Calculated properties

* V2NiCu [P4/mmm]: HSE06 hybrid DFT density of states within about 0.4 eV of the Fermi level 0.662 states/eV per atom